Computed values

Ba1 Ca1 O8 W2 (I-4m2) by r²SCAN+rVV10 (remark: doubtful) => hole conductivity effective mass (directional harmonic mean) 2.225 m_0
Cl4 Cs2 F2 Mn1 (I4/mmm) by r²SCAN+rVV10 (remark: doubtful) => hole conductivity effective mass (directional harmonic mean) 1.341 m_0
Ca1 F6 Mn1 (R-3m) by r2SCAN => hole conductivity effective mass (directional harmonic mean) 4.095 m_0, largest single-site spin moment (m<sub>max</sub>) 2.562 μ_B
Au1 F6 Na1 (R-3) by PBEsol => hole conductivity effective mass (directional harmonic mean) 4.384 m_0, elastic stiffness constant C<sub>11</sub> 12.66 GPa, elastic stiffness constant C<sub>12</sub> 10.85 GPa, elastic stiffness constant C<sub>13</sub> 16.29 GPa, elastic stiffness constant C<sub>33</sub> 45.98 GPa
Al4 As4 In1 N1 (Imm2) by optB88-vdW (remark: doubtful) => hole conductivity effective mass (directional harmonic mean) 0.166 m_0
Li6 O1 Te2 (P-3m1) by r²SCAN+D3(BJ)-ATM => hole conductivity effective mass (directional harmonic mean) 0.467 m_0
Ce3 O8 Sn1 (Pm-3m) by r2SCAN => hole conductivity effective mass (directional harmonic mean) 2.083 m_0
Zn2InPN4 (I-4) by r²SCAN+rVV10 (remark: doubtful) => hole conductivity effective mass (directional harmonic mean) 0.989 m_0
Cd1 Mg1 S5 Zn3 (R3m) by PBEsol => hole conductivity effective mass (directional harmonic mean) 0.528 m_0, G<sub>Hill</sub> 25.33 GPa, polycrystalline Young's modulus (Hill) 67.71 GPa, elastic stiffness constant C<sub>11</sub> 103.8 GPa, elastic stiffness constant C<sub>12</sub> 53.24 GPa
KLaSe2 (P-3m1) by r2SCAN => hole conductivity effective mass (directional harmonic mean) 0.691 m_0
Cl1 Cs1 H1 O1 Rb1 (P1) by r²SCAN+D3(BJ) (remark: doubtful) => hole conductivity effective mass (directional harmonic mean) 2.114 m_0
F1 N1 Pb1 Sn1 Sr6 (F-43m) by r2SCAN (remark: doubtful: the gap is so narrow that the bands may be inverted) => hole conductivity effective mass (directional harmonic mean) 0.060 m_0
Ba4 S1 Se3 (Pmmm) by PBEsol => hole conductivity effective mass (directional harmonic mean) 0.479 m_0, G<sub>Hill</sub> 23.53 GPa, polycrystalline Young's modulus (Hill) 59.40 GPa, Poisson's ratio (Voigt–Reuss–Hill average) 0.262, longitudinal wave speed c<sub>L</sub> in a polycrystal 3.838 km s⁻¹, v<sub>t</sub> (polycrystal) 2.179 km s⁻¹
Al1 B2 Ga1 P4 (Cm) by TASK => hole conductivity effective mass (directional harmonic mean) 0.284 m_0
In2Ga2PSb3 (Cm) by r2SCAN (remark: doubtful: the gap is so narrow that the bands may be inverted) => hole conductivity effective mass (directional harmonic mean) 0.056 m_0
aluminum orthovanadate (F-43m) by LDA (remark: doubtful) => hole conductivity effective mass (directional harmonic mean) 1.764 m_0
Al5 As1 Bi2 P2 (I-4m2) by PBEsol (remark: doubtful: the gap is so narrow that the bands may be inverted) => hole conductivity effective mass (directional harmonic mean) 0.347 m_0
Al2 Cu2 S2 Se1 Te1 (P1) by r²SCAN+D3(BJ)-ATM => hole conductivity effective mass (directional harmonic mean) 0.484 m_0, excess enthalpy over a mechanical mixture of C2 Cu<sub>2</sub>Al<sub>2</sub>SeS<sub>3</sub> and C2 Cu<sub>2</sub>Al<sub>2</sub>Te<sub>3</sub>Se 25.09 meV atom⁻¹
Cs2KLa3TeSe5 (Cm) by r2SCAN => hole conductivity effective mass (directional harmonic mean) 0.711 m_0, maximum phonon frequency at Γ (simulation cell) 161.3 cm⁻¹, excess enthalpy over a mechanical mixture of C2/m Cs<sub>2</sub>KLa<sub>3</sub>Te<sub>6</sub> and C2/m Cs<sub>2</sub>KLa<sub>3</sub>Se<sub>6</sub> 5.142 meV atom⁻¹
C1 Ga1 N1 Zr1 (R3m) by PBEsol => hole conductivity effective mass (directional harmonic mean) 0.285 m_0
In1 K1 O2 (P6<sub>3</sub>/mmc) by WC (remark: doubtful) => hole conductivity effective mass (directional harmonic mean) 1.664 m_0
ZrTiS4Br3Cl (P1) by vdW-DF-C09 => hole conductivity effective mass (directional harmonic mean) 1.474 m_0
Be1 Mg1 P4 Si2 (I-4) by r2SCAN => hole conductivity effective mass (directional harmonic mean) 0.405 m_0, G<sub>Hill</sub> 52.13 GPa, polycrystalline Young's modulus (Hill) 130.8 GPa, maximum phonon frequency at Γ (simulation cell) 518.0 cm⁻¹, Poisson's ratio (Voigt–Reuss–Hill average) 0.255, longitudinal wave speed c<sub>L</sub> in a polycrystal 8.182 km s⁻¹
Hg1 S2 Zn1 (Pmn2<sub>1</sub>) by LDA => hole conductivity effective mass (directional harmonic mean) 0.227 m_0, G<sub>Hill</sub> 22.92 GPa, polycrystalline Young's modulus (Hill) 62.08 GPa, Poisson's ratio (Voigt–Reuss–Hill average) 0.354, longitudinal wave speed c<sub>L</sub> in a polycrystal 4.018 km s⁻¹